PBEsol predicts that tetragonal ScBiO<sub>2</sub>Te (space group I4mm) (under biaxial strain of -2% in the (110) plane) has a computed band gap of 0.74 eV.